Ti4CrAlN2 (space group P-6m2), (11-20) surface, 5.9 Å film / r²SCAN (remark: doubtful) / density of states within about 0.2 eV of the Fermi energy: 0.513 states/eV per atom / electron spin polarization in an energy window around EF: 5.92 % / maximum spin magnetic moment on a single atom: 3.547 μ_B
Nb3S4 (space group P63/m), V substituting for Nb, 1 in 12 / TM (remark: doubtful: it includes the strain energy of another functional's geometry) / energy of substitution: 0.4 eV
(112̄0)-oriented CoPd₂Ni surface (space group R3m), film thickness 6.6 Å / PET-OMat-S (machine-learned potential) / surface energy per unit area: 1.7 J m⁻²
VSnS₂Se₂ (space group P3̄m1), Bi_Sn defect, 1/4 substitution / PBEsol+DMFT / largest long-lived d-shell local moment in the paramagnetic state: 0.931 μ_B / maximum instantaneous local moment of a d shell: 1.985 μ_B
MnFeCo₃PtNi₂ (space group P2/m) / PBEsol+DMFT / largest long-lived d-shell local moment in the paramagnetic state: 3.526 μ_B / maximum instantaneous local moment of a d shell: 3.695 μ_B
Y2AgNi3Ge4 (space group C222), Zn substituting for Ge (site 2 of 3), 1 in 12 / r²SCAN / density of states within about 0.4 eV of the Fermi energy: 0.459 states/eV per atom
Au₂Ga₅ (space group C2/c) / PBEsol / a-axis lattice constant: 14.78 Å / length of lattice vector b: 6.886 Å / unit-cell parameter c: 5.112 Å / density ρ: 10.10 g/cm³ / average nearest-neighbor distance: 2.587 Å / conventional-cell β: 110.1 degrees
ZrPd5Zn4 (space group P4/mmm) / PBEsol / volume: 14 A^3/atom
(101̄0)-oriented La₃Bi₂Se surface (space group P3̄m1), film thickness 15.7 Å / r²SCAN / surface energy per unit area: 1.2 J m⁻²
(112̄0)-oriented Ti₂GaC surface (space group R3m), film thickness 9.1 Å / optB88-vdW / density of states within about 0.2 eV of the Fermi energy: 0.741 states/eV per atom
RuI3 (space group P-31m), sheet, 2 layers / LDA (remark: doubtful) / work function φ: 5.3 eV
WMoRhAl5 (space group P4/mmm), Cd substituting for Al (next to 6 Al, 2 Mo, 2 Rh and 2 W), 1 in 20 / optB86b-vdW / density of states within about 0.4 eV of the Fermi energy: 0.685 states/eV per atom
Ca3Mg3In8 (space group C2/m), neutral Ca vacancy (17-fold site), 28-atom cell / r²SCAN / avg. 1NN radial relaxation around the defect (+ outward, − inward): -0.022 Å / maximum atomic displacement in the host lattice: 0.111 Å
IrMoO₅ (space group Amm2), Ta_Ir defect, 1/4 substitution / PBEsol / a-axis lattice constant: 3.768 Å / length of lattice vector b: 3.876 Å / unit-cell parameter c: 12.43 Å / average bond length at the dopant site (6 nearest neighbors): 1.980 Å / ΔV_atom/V_atom: 0.943 %
In₃Al₃P₂As₄ (space group P3m1), As_In⁰ defect (site 2 of 3), 48-atom cell, μi = μi(pure element) / HSE06 / energy of formation: 2.0 eV
(110)-oriented Fe₂Co₂Pd surface (space group I4/mmm), film thickness 7.9 Å / PBEsol / work function φ: 5.0 eV
(010)-oriented In₄AlP₂Sb₃ surface (space group Imm2), film thickness 8.8 Å / WC / theoretical bandgap: 0.4 eV
TlSnBr₃ (space group Cmcm), Cl_Br defect (4-fold site), 1/18 substitution / r²SCAN / a-axis lattice constant: 4.504 Å / length of lattice vector b: 13.67 Å / unit-cell parameter c: 11.07 Å / average bond length at the dopant site (4 nearest neighbors): 3.046 Å / ΔV_atom/V_atom: -0.082 %
(100)-oriented TaRh₂Zn surface (space group I4/mmm), film thickness 6.1 Å / BLYP / theoretical bandgap: 0.0 eV
(010)-oriented CaAs₂ surface (space group Pnma), film thickness 9.4 Å / rSCAN / electron affinity: 3.1 eV
CsCu₃S₂ (space group P3̄m1), As_S defect, 1/12 substitution / HSE06 / theoretical widest gap in the density of states around EF: 2.315 eV / theoretical occupied-unoccupied gap: 0.000 eV
CsNa2H2F (space group Immm) / HSE06 / average electron effective mass: 0.54 m_e
(112̄0)-oriented Sc₄InGeC₂ surface (space group P6̄m2), film thickness 4.9 Å / HSE06 (remark: doubtful: it includes the strain energy of another functional's geometry) / surface energy per unit area: 1.6 J m⁻²
Zn₅SeTe₄ (space group I4̄m2) / r²SCAN / volume: 27 A^3/atom
Zr₅Sc₃Fe₂Co₆ (space group C2) / MACE-MPA-0 (machine-learned potential) / K0: 124 GPa
(112̄0)-oriented CsAcS₂ surface (space group R3m), film thickness 8.8 Å / PBEsol / valence band maximum below the vacuum level: 4.1 eV
(010)-oriented Ti₂Te₃ surface (space group C2/m), film thickness 3.7 Å / r²SCAN / valence band maximum below the vacuum level: 5.0 eV
(010)-oriented PbSnSSe surface (space group Cm), film thickness 6.3 Å / HISS / theoretical bandgap: 1.1 eV
CuFeSb (space group P4/nmm) / PBEsol / softest optical mode frequency at q = 0 (negative if unstable): 90.76 cm-1
Ba3MnN3 (space group P63/m), (0001) surface, 10.9 Å film / HSE06 / work function φ: 2.3 eV
(001)-oriented SrLa₂SnO₆ surface (space group P2₁/c), film thickness 9.0 Å / r²SCAN / theoretical direct gap Eg,dir: 2.503 eV
Ti2SnO6 (space group P-31m), In substituting for Ti, 1 in 6 / LDA+U (remark: doubtful: the k-mesh, or the interpolation on it, may be too coarse) / M_tot per cell: 0.929 μ_B / maximum spin magnetic moment on a single atom: 0.062 μ_B